Simulation summary

Formula  Functional  Remark  Electron Schottky barrier [eV]  Hole Schottky barrier [eV]  experiment
TiGe$_2$ on InGaAs$_2$ (001)  r2SCAN with HSE06 band edges  this method failed a lab check: a barrier's change between two contacts on one III–V crystal; this method failed a lab check: a barrier's change between two nitrides or other such compounds on Si or Ge  -0.170  0.689  -
cubic MgAg (110)/cubic CaO (100), fit 2  r2SCAN+rVV10 with HSE06 band edges  this method failed a lab check: a barrier's change between two metals on one substrate  1.95  3.37  -
In on InGaP2(001)  r2SCAN with HSE06 band edges  this method failed a lab check: a barrier's change between two contacts on one III–V crystal; this method failed a lab check: a barrier's change between two nitrides or other such compounds on Si or Ge  0.941  0.792  -
tetragonal Hf$_2$Ge (211)/rhombohedral RbDyS$_2$ (0001)  r2SCAN+rVV10 with HSE06 band edges  this method failed a lab check: a barrier's change between two metals on one substrate; 4f levels left out  2.86  0.276  -
fcc Al (111)/orthorhombic Ag$_2$SO$_4$ (001)  r2SCAN+rVV10 with HSE06 band edges  this method failed a lab check: a barrier's change between two metals on one substrate  0.808  2.35  -
monolayer ZrS$_3$/Mg (0001) interface  r2SCAN+rVV10 with HSE06 band edges  the sheet didn't stay whole; this method failed a lab check: a barrier's change between two contacts, against spectra  0.0584  1.97  -
Fm-3m Al(110) on Amm2 La4O4Se3(110), fit 2  r2SCAN+rVV10 with HSE06 band edges  this method failed a lab check: a barrier's change between two metals on one substrate  0.357  1.87  -
Cu on In$_2$AsP (001)  r2SCAN with HSE06 band edges  this method failed a lab check: a barrier's change between two contacts on one III–V crystal; this method failed a lab check: a barrier's change between two nitrides or other such compounds on Si or Ge  -0.000389  0.751  -
monolayer WS2 on RuAl(110)  r2SCAN+rVV10 with HSE06 band edges  this method failed a lab check: a barrier's change between two contacts, against spectra  0.848  1.22  -
P42/mnm V8N(110) on Pbam PbZrO3(001)  r2SCAN+rVV10 with HSE06 band edges  this method failed a lab check: a barrier's change between two metals on one substrate  0.423  3.11  -
P21/m Ir4Si5(001) on I-42m Cu2CdSiTe4(103), fit 2  r2SCAN+rVV10 with HSE06 band edges  this method failed a lab check: a barrier's change between two metals on one substrate  0.621  0.519  -
trigonal Ti$_2$O (01-11)/double perovskite Ca$_3$WO$_6$ (001)  r2SCAN+rVV10 with HSE06 band edges  this method failed a lab check: a barrier's change between two metals on one substrate  0.637  3.98  -
orthorhombic Cr$_3$C$_2$ (001)/cubic ZnS (110)  r2SCAN+rVV10 with HSE06 band edges  this method failed a lab check: a barrier's change between two metals on one substrate  0.704  2.70  -
orthorhombic W$_2$C (010)/rhombohedral Ba$_2$PCl (0001)  r2SCAN+rVV10 with HSE06 band edges  this method failed a lab check: a barrier's change between two metals on one substrate  1.33  0.484  -
Cu on AlSb (001)  r2SCAN with HSE06 band edges  this method failed a lab check: a barrier's change between two contacts on one III–V crystal; this method failed a lab check: a barrier's change between two nitrides or other such compounds on Si or Ge  0.924  0.647  Cu on AlSb: Schottky barrier for holes = 0.44 eV (p-type)
fcc Au (111)/brownmillerite-type Ca$_2$Al$_2$O$_5$ (010)  r2SCAN+rVV10 with HSE06 band edges  this method failed a lab check: a barrier's change between two metals on one substrate  2.76  2.53  -